DFT results

Calculations on the (110) face of tetragonal Pb3Sn2S3Se2 (No. 107) (11.8 Å thin film) with LDA yield an ionization energy of 4.73 eV. Calculations on Au substituting for Pd in BaPd2Cu3 (P6/mmm) (1 in 12) with r²SCAN+SOC yield a density of states within about 0.4 eV of the Fermi level of 0.284 states/eV per atom.